Simulation summary

We ran r2SCAN on Sr2EuSbO6 in P2_1/c and found that its elastic stiffness C46 is -4.5 GPa. When Pd2InS3 in P-3m1 is calculated with r2SCAN, the real part of the dielectric function at 633 nm is 5.9 and the absorptive part ε2 of the complex permittivity for 633 nm light is 12. We ran r2SCAN on Rb3TcH8 in I-42m and found that its bulk modulus B0 is 24 GPa. We ran r2SCAN on LaRhIr2Ga4 in R-3m and found that its interband ε2 averaged over 800–2500 nm is 30. We ran r²SCAN shifted to the HSE06 gap on Hf2N2Se in P6_3/mmc and found that its calculated onset energy in excess of the band gap Eg is 2.09 eV, its absorption threshold for vertical transitions at α = 10 μm⁻¹ is 3.72 eV, its direct contribution to the absorption coefficient at 589 nm is 0.00 per μm and its ideal solar cell efficiency for a 0.5 μm thick absorber with direct absorption only is 0.7 %. We ran r2SCAN on VCoPt3 in C2/c and found that its Co quadrupolar coupling magnitude is 45.9 MHz and its highest pure quadrupole resonance frequency of cobalt is 9.15 MHz. We ran r²SCAN+rVV10 on C12H13NO3S in P2_1 and found that its per-atom electron population of the occupied C(2p) states is 2.7, its occupied C 2p band center relative to the valence band maximum is -4.63 eV, its per-atom electron population of the occupied H(1s) states is 0.7, its occupied H 1s band center relative to the valence band maximum is -5.16 eV, its per-atom electron population of the occupied O(2p) states is 4.5 and its occupied O 2p band center relative to the valence band maximum is -3.50 eV. We ran r2SCAN on SrTl in Pm-3m and found that its partial DOS of Sr 4d states at EF per eV and Sr atom is 0.35, its partial DOS of Tl 6s states at EF per eV and Tl atom is 0.044 and its partial DOS of Tl 6p states at EF per eV and Tl atom is 0.60. We ran HSE06 on RbInZrF6 in P-31c and found that its calculated Eg is 3.3 eV. We ran r2SCAN on Sr3Ca12Y in P4/mmm and found that its partial DOS of Sr 4d states at EF per eV and Sr atom is 1.10, its partial DOS of Ca 3d states at EF per eV and Ca atom is 0.64 and its partial DOS of Y 4d states at EF per eV and Y atom is 1.38. When Mg2CoN2 in C2/m is calculated with r²SCAN shifted to the HSE06 gap, the RI (long-wavelength limit) is 2.69, the optical dielectric constant is 7.23, the n(589 nm) is 3.13, the long-wavelength birefringence is 0.399, the optical anisotropy Δn (589 nm) is 0.535 and the absorption threshold for vertical transitions at α = 1 μm⁻¹ is 2.37 eV. When Co2NiSi2 in Pmma is calculated with r2SCAN, the (ρλ)_max (worst transport axis) is 30.8 ×10⁻¹⁶ Ω m² and the current spin polarization is -3 %. When Ti3Pt3Zn2 in Immm is calculated with r2SCAN, the magnetization M is 0.0 μB/atom. We ran r²SCAN+SOC on BaLa2F8 in C2/m and found that its valence-band spin splitting Δv is 0.00 meV, its valence-band spin-splitting coefficient α is 0.00 eV Å, its spin-orbit-induced spin splitting in the conduction band is 0.00 meV and its spin-splitting parameter α of the conduction band is 0.00 eV Å. We ran r2SCAN on LiTcF5 in C2/c and found that its electron effective mass for density of states calculations is 6.7 m_0, its effective density of states in the conduction band at room temperature is 4.4e+20 cm^-3, its spacing of the two lowest conduction bands in the spin channel of the CBM is 0.31 eV, its hole effective mass mp* is 16 m_0, its density-of-states mass md* for holes is 20 m_0 and its hole effective density of states (Nv) at room temperature is 2.3e+21 cm^-3. We ran r2SCAN on Cu3(OH)2F4 in P2_1/c and found that its elastic stiffness C46 is 0.0 GPa.